Calculated properties

formula	space group	method	result
Hf2Pt2CuZn	Ibam, #72	DFT-r2SCAN	imaginary dielectric function ε_2 (interband only) at 0.5 eV 64; imaginary dielectric function ε_2 (interband only) at 0.75 eV 48; imaginary dielectric function ε_2 (interband only) at 1 eV 33; imaginary dielectric function ε_2 (interband only) at 1.25 eV 31; imaginary dielectric function ε_2 (interband only) at 1.5 eV 26; imaginary dielectric function ε_2 (interband only) at 2 eV 24
Zr2AuGa3	Fmmm, #69	DFT-r2SCAN	imaginary dielectric function ε_2 (interband only) at 0.5 eV 42; imaginary dielectric function ε_2 (interband only) at 0.75 eV 39; imaginary dielectric function ε_2 (interband only) at 1 eV 34; imaginary dielectric function ε_2 (interband only) at 1.25 eV 29; imaginary dielectric function ε_2 (interband only) at 1.5 eV 25; imaginary dielectric function ε_2 (interband only) at 2 eV 20
ScPd9Te2	P4/mmm	DFT-r2SCAN	imaginary dielectric function ε_2 (interband only) at 3 eV 13; imaginary dielectric function ε_2 (interband only) at 5 eV 7.2
Ir2CuB2	I4/mmm, #139	DFT-r2SCAN	imaginary dielectric function ε_2 (interband only) at 3 eV 18; imaginary dielectric function ε_2 (interband only) at 5 eV 9.5
Sc2MnCo2	Immm	DFT-r2SCAN	imaginary dielectric function ε_2 (interband only) at 3 eV 16; imaginary dielectric function ε_2 (interband only) at 5 eV 6.7
PrAs	P4/mmm, #123	r²SCAN+rVV10	imaginary dielectric function ε_2 (interband only) at 3 eV 15; imaginary dielectric function ε_2 (interband only) at 5 eV 8.4
BaIr2BP	I4mm, #107	DFT-r2SCAN	imaginary dielectric function ε_2 (interband only) at 3 eV 10; imaginary dielectric function ε_2 (interband only) at 5 eV 8.0
ScTiRu2	P4/mmm, #123	DFT-r2SCAN	imaginary dielectric function ε_2 (interband only) at 0.5 eV 22; imaginary dielectric function ε_2 (interband only) at 0.75 eV 15; imaginary dielectric function ε_2 (interband only) at 1 eV 4.4; imaginary dielectric function ε_2 (interband only) at 1.25 eV 4.3; imaginary dielectric function ε_2 (interband only) at 1.5 eV 11; imaginary dielectric function ε_2 (interband only) at 2 eV 29
CaIrGaAl	Cmc2_1, #36	DFT-r2SCAN	imaginary dielectric function ε_2 (interband only) at 0.5 eV 47; imaginary dielectric function ε_2 (interband only) at 0.75 eV 31; imaginary dielectric function ε_2 (interband only) at 1 eV 25; imaginary dielectric function ε_2 (interband only) at 1.25 eV 21; imaginary dielectric function ε_2 (interband only) at 1.5 eV 20; imaginary dielectric function ε_2 (interband only) at 2 eV 10
Pd12AuIn3	P4/mmm, #123	DFT-r2SCAN	imaginary dielectric function ε_2 (interband only) at 0.5 eV 144; imaginary dielectric function ε_2 (interband only) at 0.75 eV 72; imaginary dielectric function ε_2 (interband only) at 1 eV 37; imaginary dielectric function ε_2 (interband only) at 1.25 eV 26; imaginary dielectric function ε_2 (interband only) at 1.5 eV 25; imaginary dielectric function ε_2 (interband only) at 2 eV 18
Au3In2Sn	Immm, #71	DFT-r2SCAN	imaginary dielectric function ε_2 (interband only) at 0.5 eV 88; imaginary dielectric function ε_2 (interband only) at 0.75 eV 50; imaginary dielectric function ε_2 (interband only) at 1 eV 29; imaginary dielectric function ε_2 (interband only) at 1.25 eV 26; imaginary dielectric function ε_2 (interband only) at 1.5 eV 26; imaginary dielectric function ε_2 (interband only) at 2 eV 19
SrTiIr	P4/nmm, #129	DFT-r2SCAN	imaginary dielectric function ε_2 (interband only) at 3 eV 8.7; imaginary dielectric function ε_2 (interband only) at 5 eV 9.0